DD-PBE0 gives N occupying the oxygen site in underdense a-InGaZnO4 (ρ = 5.53 g cm⁻³) (on O site, pre-defect bond distances to Zn/In/In = 1.96/2.05/2.07 Å) (remark: a learned potential made the glass; not checked against measurements, and a related check on crystals missed; a single hole may be bound too weakly; one site in one model; includes a lasting rearrangement of the glass) a transition level below conduction band (+1/0) of 2.04 eV and a transition level above valence band (+1/0) of 1.44 eV.

transition-state theory on optB88-vdW//r2SCAN+rVV10 gives the reaction Hf(NMe2)4 → C8H23HfN4* + H* (by C-H scission; Hf(NMe2)4 = tetrakis(dimethylamido)hafnium) at a full inhibitor layer of hexamethyldisilazane (bound by SiMe3(NHSiMe3) → Si2C6H18N* + ½ H2; 1.9 per nm²) on clean Ru(0001) (1.57 nm² slab cell, gas phase at 10 Pa) (remark: not checked against measurements; assumes that the H is carried off; other bonds change too; with estimated vibrations) a log10 of the net rate per site in s⁻¹, ignoring competing reactions (150 °C) of -6.5, a log10 of the net rate per site in s⁻¹, ignoring competing reactions (250 °C) of -6.6 and a log10 of the net rate per site in s⁻¹, ignoring competing reactions (350 °C) of -6.6.